First-principles data

Q: What does ωB97X-D3(BJ) give for the ligand redistribution Sc(CH3)2Br(g) + Al(CH3)3(g) → Sc(CH3)3(g) + Al(CH3)2Br(g)?
A: The Sc-C distance (new bond in the first product) is 2.19 Å, the Sc-C Mayer bond order (new bond in the first product) is 0.99, the Hirshfeld charge on the Sc in the first product is 0.80 e, the Al-Br distance (new bond in the second product) is 2.27 Å, the Al-Br Mayer bond order (new bond in the second product) is 1.12 and the Hirshfeld charge on the Al in the second product is 0.55 e.

Task: estimate the ωB97X-D3(BJ) result for the gas-phase protolysis Sc(Me-amd)Cp2 + CH3OH → Sc(Me-amd)(CH3O)Cp + CpH (Me-amd: N,N'-dimethylacetamidinate).
Answer: Sc-C distance (reacting bond in the first reactant) 2.47 Å, Sc-C Mayer bond order (reacting bond in the first reactant) 1.74, Hirshfeld charge on the Sc in the first reactant 0.42 e, H-O distance (reacting bond in the second reactant) 0.96 Å and H-O Mayer bond order (reacting bond in the second reactant) 0.98